Computed values

r²SCAN run on HfNiRh4Zn2 [P4/mmm], neutral nickel on the hafnium site, supercell size: 32 atoms, reference: pure elements finished: defect formation energy = 3.11 eV
LDA run on Ba2FeTaO6 [P4/mmm], neutral Ba interstitial, 30-atom cell, from the pure elements (remark: not the ground state; doubtful: it includes the strain energy of another functional's geometry) finished: defect formation energy = 6.45 eV
PET-OMat-S (machine-learned potential) run on Cd3Mg2Se6Zn [Cm], neutral magnesium vacancy (site 2 of 2), supercell size: 36 atoms, reference: pure elements finished: defect formation energy = 4.32 eV
MS0 run on Nb2SbTi [P42/mmc], neutral titanium on the niobium site, supercell size: 32 atoms, reference: pure elements (remark: doubtful: it includes the strain energy of another functional's geometry) finished: defect formation energy = -0.10 eV
PET-OMat-S (machine-learned potential) run on B2 CoFe [Pm-3m], neutral cobalt vacancy, Fe-rich environment, 32 atoms per supercell finished: defect formation energy = 1.50 eV
r²SCAN run on AsBa2GaO [P-1], neutral gallium interstitial, supercell size: 30 atoms, reference: pure elements finished: defect formation energy = 1.44 eV
r²SCAN run on Al8Ni6Zn [R-3], neutral nickel on the aluminum site (6-fold site), supercell size: 60 atoms, reference: pure elements finished: defect formation energy = 1.88 eV
SevenNet-0 (machine-learned potential) run on BiSb3Sn2Te8 [Cm], neutral tellurium interstitial, supercell size: 42 atoms, reference: pure elements (remark: doubtful: it includes the strain energy of another functional's geometry) finished: defect formation energy = 1.11 eV
SOGGA11 run on As2In8P5Sb [Amm2], neutral phosphorus on the indium site (site 4 of 4), supercell size: 32 atoms, reference: pure elements (remark: doubtful: it includes the strain energy of another functional's geometry) finished: defect formation energy = 1.95 eV
HSE06 run on L10 CdPd, neutral cadmium vacancy, Pd-rich environment, 32 atoms per supercell (remark: doubtful: it includes the strain energy of another functional's geometry) finished: defect formation energy = 0.71 eV
PBEsol run on Ba2Ca3Sr2 [R-3m], neutral calcium on the barium site, supercell size: 28 atoms, reference: pure elements finished: defect formation energy = 0.03 eV
rSCAN run on B2La4N5 [C2/m], neutral lanthanum vacancy (10-fold site), supercell size: 33 atoms, reference: pure elements (remark: doubtful: it includes the strain energy of another functional's geometry) finished: defect formation energy = 5.12 eV